Simulation summary

| Crystal | Space group | Functional | Electron band mass [m₀] |
|---|---|---|---|
| Al5Ho3O12 garnet | - | DFT-r2SCAN | 1.00 |
| MgSnS2O8 | #12 | DFT-r2SCAN | 1.50 |